Calculated properties

| compound | space group | case | functional | remark | result |
|---|---|---|---|---|---|
| DyBiSe₃ | Pnma | - | r²SCAN+rVV10 | - | average surface energy γ_avg of the Wulff particle 0.53 J m-2; area fraction of the dominant facet family in the Wulff shape 36 %; degree of flatness of the equilibrium particle shape 1.21; particle elongation (Gibbs–Wulff construction) 1.3; E_form (5 nm NP) -1.186 eV per atom |
| Rb3Br2Cl | P-3m1 | - | r²SCAN+rVV10 | - | average surface energy γ_avg of the Wulff particle 0.28 J m-2; area fraction of the dominant facet family in the Wulff shape 28 %; degree of flatness of the equilibrium particle shape 1; particle elongation (Gibbs–Wulff construction) 1.01; sphericity of the Wulff shape 0.96; E_form (5 nm NP) -2.006 eV per atom |
| Nb₄AlC₂ | P6₃/mmc | - | r²SCAN | - | average surface energy γ_avg of the Wulff particle 2.40 J m-2; area fraction of the dominant facet family in the Wulff shape 43 %; particle elongation (Gibbs–Wulff construction) 1.01; sphericity of the Wulff shape 0.95; E_form (5 nm NP) -0.265 eV per atom |
| AgCdInSe₃ | I4̄2d | - | r²SCAN+rVV10 | - | average surface energy γ_avg of the Wulff particle 0.49 J m-2; area fraction of the dominant facet family in the Wulff shape 45 %; degree of flatness of the equilibrium particle shape 1; particle elongation (Gibbs–Wulff construction) 1.08; sphericity of the Wulff shape 0.926; E_form (5 nm NP) -0.461 eV per atom |
| FeCo₄Ga | P3m1 | - | r²SCAN | - | average surface energy γ_avg of the Wulff particle 2.217 J m-2; degree of flatness of the equilibrium particle shape 1.01; particle elongation (Gibbs–Wulff construction) 1; sphericity of the Wulff shape 0.94; E_form (5 nm NP) 0.067 eV per atom |
| Sc₆AsS₃ | C2/m | - | r²SCAN | - | average surface energy γ_avg of the Wulff particle 0.78 J m-2; area fraction of the dominant facet family in the Wulff shape 67 %; degree of flatness of the equilibrium particle shape 1.003; particle elongation (Gibbs–Wulff construction) 1.02; sphericity of the Wulff shape 0.81; E_form (5 nm NP) -1.411 eV per atom |
| Ba2CuScO4 | P4/mmm | face: (0 0 1) | r²SCAN+U | - | average surface energy γ_avg of the Wulff particle 0.94 J m-2; area fraction of the dominant facet family in the Wulff shape 46 %; degree of flatness of the equilibrium particle shape 1; particle elongation (Gibbs–Wulff construction) 1.19; sphericity of the Wulff shape 0.948; E_form (5 nm NP) -2.745 eV per atom |
| TiCd | P4/nmm | face: (0 0 1) | GGA-PBEsol | - | average surface energy γ_avg of the Wulff particle 1.39 J m-2; area fraction of the dominant facet family in the Wulff shape 24 %; degree of flatness of the equilibrium particle shape 1.32; particle elongation (Gibbs–Wulff construction) 1; sphericity of the Wulff shape 0.94; E_form (5 nm NP) 0.117 eV per atom |
| Fe3Zn | Fm-3m | - | r²SCAN | - | average surface energy γ_avg of the Wulff particle 2.09 J m-2; degree of flatness of the equilibrium particle shape 1; particle elongation (Gibbs–Wulff construction) 1; sphericity of the Wulff shape 0.98; E_form (5 nm NP) 0.240 eV per atom |
| W₂CoB₂ | Immm | - | r²SCAN | - | average surface energy γ_avg of the Wulff particle 3.46 J m-2; area fraction of the dominant facet family in the Wulff shape 52.5 %; degree of flatness of the equilibrium particle shape 1.01; particle elongation (Gibbs–Wulff construction) 1; sphericity of the Wulff shape 0.95; E_form (5 nm NP) -0.146 eV per atom |
| ZrMoC2 | R-3m | - | r²SCAN | - | average surface energy γ_avg of the Wulff particle 1.12 J m-2; area fraction of the dominant facet family in the Wulff shape 100 %; degree of flatness of the equilibrium particle shape 1; particle elongation (Gibbs–Wulff construction) 1; sphericity of the Wulff shape 0.81; E_form (5 nm NP) -0.303 eV per atom |
| barium iridate (BaIrO₃) | Cmcm | - | r²SCAN | - | average surface energy γ_avg of the Wulff particle 0.915 J m-2; area fraction of the dominant facet family in the Wulff shape 48 %; degree of flatness of the equilibrium particle shape 1.02; particle elongation (Gibbs–Wulff construction) 1.14; sphericity of the Wulff shape 0.93; E_form (5 nm NP) -1.685 eV per atom |
| Y₂ScPt | Pnma | face: (0 1 0) | r²SCAN | - | average surface energy γ_avg of the Wulff particle 1.22 J m-2; area fraction of the dominant facet family in the Wulff shape 14 %; degree of flatness of the equilibrium particle shape 1.02; particle elongation (Gibbs–Wulff construction) 1; sphericity of the Wulff shape 0.98; E_form (5 nm NP) -0.497 eV per atom |
| Sc₂HfN₃ | C2/m | - | r²SCAN | - | average surface energy γ_avg of the Wulff particle 1.527 J m-2; degree of flatness of the equilibrium particle shape 1; particle elongation (Gibbs–Wulff construction) 1; sphericity of the Wulff shape 0.81; E_form (5 nm NP) -2.004 eV per atom |
| NbSi | Pnma | - | r²SCAN | - | average surface energy γ_avg of the Wulff particle 1.54 J m-2; area fraction of the dominant facet family in the Wulff shape 44 %; degree of flatness of the equilibrium particle shape 1.089; particle elongation (Gibbs–Wulff construction) 1.26; sphericity of the Wulff shape 0.90; E_form (5 nm NP) -0.394 eV per atom |
| KCuTe2 | P21/c | - | r²SCAN+rVV10 | - | average surface energy γ_avg of the Wulff particle 0.296 J m-2; area fraction of the dominant facet family in the Wulff shape 26 %; degree of flatness of the equilibrium particle shape 1.24; particle elongation (Gibbs–Wulff construction) 1.03; sphericity of the Wulff shape 0.92; E_form (5 nm NP) -0.423 eV per atom |
| Ho4In3 | I4/mmm | - | r²SCAN+rVV10 | - | average surface energy γ_avg of the Wulff particle 1.20 J m-2; degree of flatness of the equilibrium particle shape 1; particle elongation (Gibbs–Wulff construction) 1.01; sphericity of the Wulff shape 0.95; E_form (5 nm NP) -0.281 eV per atom |
| Mg₄TeSe₃ | P4̄3m | - | r²SCAN+rVV10 | - | average surface energy γ_avg of the Wulff particle 0.56 J m-2; area fraction of the dominant facet family in the Wulff shape 100 %; degree of flatness of the equilibrium particle shape 1; particle elongation (Gibbs–Wulff construction) 1; sphericity of the Wulff shape 0.905; E_form (5 nm NP) -1.198 eV per atom |
| indium niobate (InNbO₄) | P2/c | - | r²SCAN | - | average surface energy γ_avg of the Wulff particle 1.089 J m-2; area fraction of the dominant facet family in the Wulff shape 36 %; degree of flatness of the equilibrium particle shape 1.17; particle elongation (Gibbs–Wulff construction) 1.29; sphericity of the Wulff shape 0.91; E_form (5 nm NP) -2.402 eV per atom |
| Cu₂MgSiSe₃S | Pmn2₁ | - | r²SCAN+rVV10 | - | average surface energy γ_avg of the Wulff particle 0.48 J m-2; area fraction of the dominant facet family in the Wulff shape 32 %; degree of flatness of the equilibrium particle shape 1.53 |
| YTa₃N₆ | P2₁/m | - | r²SCAN | with most of the surface rearranged | average surface energy γ_avg of the Wulff particle 1.328 J m-2; area fraction of the dominant facet family in the Wulff shape 24 %; degree of flatness of the equilibrium particle shape 1.45; particle elongation (Gibbs–Wulff construction) 1.08; sphericity of the Wulff shape 0.91; E_form (5 nm NP) -1.167 eV per atom |
| Mg₂ZnSe₂S | P2₁ | - | r²SCAN+rVV10 | - | average surface energy γ_avg of the Wulff particle 0.65 J m-2; area fraction of the dominant facet family in the Wulff shape 16 %; degree of flatness of the equilibrium particle shape 1.019; E_form (5 nm NP) -1.166 eV per atom |
| Ni₂MnTe₃ | P6₃/mmc | - | r²SCAN | with most of the surface rearranged | average surface energy γ_avg of the Wulff particle 0.19 J m-2; area fraction of the dominant facet family in the Wulff shape 68 %; degree of flatness of the equilibrium particle shape 4.722; particle elongation (Gibbs–Wulff construction) 1; E_form (5 nm NP) -0.204 eV per atom |
| La₇Ir₅ | C2/m | - | r²SCAN+rVV10 | - | average surface energy γ_avg of the Wulff particle 0.848 J m-2; area fraction of the dominant facet family in the Wulff shape 40 %; degree of flatness of the equilibrium particle shape 1.56; particle elongation (Gibbs–Wulff construction) 1.23; sphericity of the Wulff shape 0.86; E_form (5 nm NP) -0.469 eV per atom |
| β-zinc oxalate | - | - | r²SCAN | - | average surface energy γ_avg of the Wulff particle 0.32 J m-2; area fraction of the dominant facet family in the Wulff shape 43 %; degree of flatness of the equilibrium particle shape 1.03; particle elongation (Gibbs–Wulff construction) 4.08; sphericity of the Wulff shape 0.73; E_form (5 nm NP) -1.302 eV per atom |
| alpha-MnMoO4 | C2/m | - | r²SCAN+U | - | average surface energy γ_avg of the Wulff particle 0.30 J m-2; area fraction of the dominant facet family in the Wulff shape 74 %; degree of flatness of the equilibrium particle shape 1.03; particle elongation (Gibbs–Wulff construction) 1.672; sphericity of the Wulff shape 0.79; E_form (5 nm NP) -2.009 eV per atom |
| MnCo2Al4 | I4/mmm | - | r²SCAN | - | average surface energy γ_avg of the Wulff particle 1.72 J m-2; area fraction of the dominant facet family in the Wulff shape 40 %; degree of flatness of the equilibrium particle shape 1.216; particle elongation (Gibbs–Wulff construction) 1; sphericity of the Wulff shape 0.92; E_form (5 nm NP) -0.228 eV per atom |
| Sc₂SbS | R3̄m | - | r²SCAN+rVV10 | - | average surface energy γ_avg of the Wulff particle 0.674 J m-2; area fraction of the dominant facet family in the Wulff shape 100 %; degree of flatness of the equilibrium particle shape 1; particle elongation (Gibbs–Wulff construction) 1.03; E_form (5 nm NP) -1.451 eV per atom |
| TlAuO₂ | R3̄m | - | GGA-PBEsol | - | average surface energy γ_avg of the Wulff particle 0.502 J m-2; area fraction of the dominant facet family in the Wulff shape 77 %; degree of flatness of the equilibrium particle shape 1; particle elongation (Gibbs–Wulff construction) 1.73; sphericity of the Wulff shape 0.83; E_form (5 nm NP) -0.351 eV per atom |
| Gd₂HfN₃ | C2/m | - | r²SCAN | - | average surface energy γ_avg of the Wulff particle 1.22 J m-2; degree of flatness of the equilibrium particle shape 1.01; particle elongation (Gibbs–Wulff construction) 1.01; sphericity of the Wulff shape 0.81; E_form (5 nm NP) -1.705 eV per atom |
| Sr2Ga7Ge | P4mm | - | r²SCAN+rVV10 | - | average surface energy γ_avg of the Wulff particle 0.85 J m-2; degree of flatness of the equilibrium particle shape 1; particle elongation (Gibbs–Wulff construction) 1.11; sphericity of the Wulff shape 0.95; E_form (5 nm NP) -0.319 eV per atom |
| BiSbS3 | Pnma | - | r²SCAN+rVV10 | - | average surface energy γ_avg of the Wulff particle 0.36 J m-2; area fraction of the dominant facet family in the Wulff shape 33 %; degree of flatness of the equilibrium particle shape 1.58; particle elongation (Gibbs–Wulff construction) 1.07; sphericity of the Wulff shape 0.88; E_form (5 nm NP) -0.308 eV per atom |